{"formula": "Mg2Al3GaO8", "sg": "R-3m", "xc": "SG4", "remark": "doubtful", "hole eff. mass (directional harmonic avg.) [m0]": 2.175}
{"formula": "RbKH2I4", "sg": "I422, tetragonal", "xc": "r2SCAN-L", "remark": "doubtful", "hole eff. mass (directional harmonic avg.) [m0]": 0.889}
{"formula": "Zn2TeSe", "sg": "Pmc2_1, orthorhombic", "xc": "PBEsol", "hole eff. mass (directional harmonic avg.) [m0]": 0.232, "arithmetic mean of the Voigt and Reuss shear moduli [GPa]": 25.40, "aggregate Young's modulus Y (VRH) [GPa]": 66.30, "maximum zone-centre vibrational frequency of the computational cell [cm-1]": 215.1, "Poisson's ratio (Voigt–Reuss–Hill average)": 0.305, "v_L (polycrystal) [km s⁻¹]": 4.029}
{"formula": "Mg4HgSeTe4", "sg": "I-4, tetragonal", "xc": "PBEsol", "hole eff. mass (directional harmonic avg.) [m0]": 0.398, "arithmetic mean of the Voigt and Reuss shear moduli [GPa]": 12.58, "aggregate Young's modulus Y (VRH) [GPa]": 34.11, "C11 [GPa]": 52.95, "C12 [GPa]": 30.61, "C13 [GPa]": 34.31}
{"formula": "MgLa2HfO6", "sg": "R-3, rhombohedral", "xc": "BEEF-vdW", "hole eff. mass (directional harmonic avg.) [m0]": 1.138}
{"formula": "ZrNbO4F", "sg": "C2/m, monoclinic", "xc": "r²SCAN", "remark": "doubtful", "hole eff. mass (directional harmonic avg.) [m0]": 3.386}
{"formula": "Cu2GeSe3", "sg": "Cmc2_1, orthorhombic", "measured": "Cu2GeSe3 (Imm2): hole mass = 0.4 m_e", "xc": "AK13", "hole eff. mass (directional harmonic avg.) [m0]": 0.580}
{"formula": "NiGeO3", "sg": "R-3, rhombohedral", "xc": "r²SCAN", "remark": "doubtful", "hole eff. mass (directional harmonic avg.) [m0]": 4.049}
{"formula": "Cd3Hg2STe4", "sg": "P1, triclinic", "xc": "r²SCAN", "hole eff. mass (directional harmonic avg.) [m0]": 0.106}
{"formula": "KGeF2Cl", "sg": "P2_1/m, monoclinic", "xc": "PBEsol", "remark": "doubtful", "hole eff. mass (directional harmonic avg.) [m0]": 0.941}
{"formula": "ZnHg2SeTe2", "sg": "C2, monoclinic", "xc": "AM05", "remark": "doubtful", "hole eff. mass (directional harmonic avg.) [m0]": 0.620}
{"formula": "CdZn2HgSe3Te", "sg": "Cm, monoclinic", "xc": "HSE06", "hole eff. mass (directional harmonic avg.) [m0]": 0.213, "energy of mixing ΔE_mix (reference states: CdHg3Se3Te and CdZn3Se3Te, both in space group R3m) [meV/atom]": 2.534}
{"formula": "InLaSe3", "sg": "P2_1/m, monoclinic", "xc": "rev-vdW-DF2", "hole eff. mass (directional harmonic avg.) [m0]": 0.466}
{"formula": "gamma-Si3N4", "sg": "Fd-3m", "xc": "r²SCAN", "remark": "doubtful", "hole eff. mass (directional harmonic avg.) [m0]": 0.753}
{"formula": "K2SBrCl5", "sg": "I4mm", "xc": "MS0", "hole eff. mass (directional harmonic avg.) [m0]": 1.733, "energy of mixing ΔE_mix (reference states: K2SCl6 and K2SBr6, both in space group Fm-3m) [meV/atom]": 3.699}
{"formula": "LaScV2O8", "sg": "I-4m2, tetragonal", "xc": "PBEsol", "remark": "doubtful", "hole eff. mass (directional harmonic avg.) [m0]": 1.412}
{"formula": "BaNb2O6", "sg": "Pbam, orthorhombic", "xc": "r2SCAN+D3(BJ)-ATM", "hole eff. mass (directional harmonic avg.) [m0]": 1.867}
{"formula": "CsLiCdSe2", "sg": "I-4m2, tetragonal", "xc": "PBEsol", "hole eff. mass (directional harmonic avg.) [m0]": 0.505, "arithmetic mean of the Voigt and Reuss shear moduli [GPa]": 15.14, "aggregate Young's modulus Y (VRH) [GPa]": 37.68, "C11 [GPa]": 55.26, "C12 [GPa]": 10.17, "C13 [GPa]": 14.33}
{"formula": "MgAlGaS2Se2", "sg": "P1, triclinic", "xc": "LDA", "remark": "doubtful", "hole eff. mass (directional harmonic avg.) [m0]": 1.292}
{"formula": "Ba3CaMg4P4H4", "sg": "I4mm, tetragonal", "xc": "r²SCAN", "hole eff. mass (directional harmonic avg.) [m0]": 1.489, "energy of mixing ΔE_mix (reference states: BaMgPH and CaMgPH, both in space group P4/nmm) [meV/atom]": 8.290}
{"formula": "Ca2Hf3O8", "sg": "C2/m", "xc": "r²SCAN", "remark": "doubtful: two programs disagree under PBEsol", "hole eff. mass (directional harmonic avg.) [m0]": 2.017}
{"formula": "CaMg2AsP", "sg": "Cmmm, orthorhombic", "xc": "WC", "remark": "doubtful", "hole eff. mass (directional harmonic avg.) [m0]": 0.422}
{"formula": "HfZr4Se10", "sg": "C2/m, monoclinic", "case": "isolated sheet, 1 ML", "xc": "r2SCAN+D3(BJ)-ATM", "hole eff. mass (directional harmonic avg.) [m0]": 0.199}
{"formula": "InAl2Ga3Te3Se3", "sg": "Cm", "xc": "r2SCAN+D3(BJ)", "hole eff. mass (directional harmonic avg.) [m0]": 0.559, "energy of mixing ΔE_mix (reference states: InGa5Te3Se3 and InAl5Te3Se3, both in space group Cm) [meV/atom]": -21.59}
{"formula": "Ag2Al6AsP3Te4", "sg": "Fmm2, orthorhombic", "xc": "PBEsol", "hole eff. mass (directional harmonic avg.) [m0]": 0.610, "energy of mixing ΔE_mix (reference states: AgAl3As2Te2 and AgAl3P2Te2, both in space group P-4m2) [meV/atom]": 0.755}
{"formula": "Bi2STeI2", "sg": "Pm, monoclinic", "xc": "rVV10", "remark": "doubtful", "hole eff. mass (directional harmonic avg.) [m0]": 1.293}
{"formula": "CrBO4", "sg": "I-4, tetragonal", "xc": "r²SCAN", "remark": "doubtful", "hole eff. mass (directional harmonic avg.) [m0]": 4.234}
{"formula": "CsKCuBrCl6", "sg": "I-4m2", "xc": "r²SCAN", "remark": "doubtful", "hole eff. mass (directional harmonic avg.) [m0]": 0.585}
{"formula": "NaAg2Bi3ZrS8", "sg": "C2/m, monoclinic", "xc": "mBEEF", "hole eff. mass (directional harmonic avg.) [m0]": 0.267}
{"formula": "ScOBr", "sg": "Pmmn, orthorhombic", "case": "isolated sheet, 1 ML", "xc": "rVV10", "hole eff. mass (directional harmonic avg.) [m0]": 1.119}
{"formula": "Mg4In2AsPN8", "sg": "Pm, monoclinic", "xc": "r2SCAN+D4", "remark": "doubtful", "hole eff. mass (directional harmonic avg.) [m0]": 1.590}
{"formula": "K2TiBr4I2", "sg": "C2/m, monoclinic", "xc": "MS0", "remark": "doubtful", "hole eff. mass (directional harmonic avg.) [m0]": 1.741}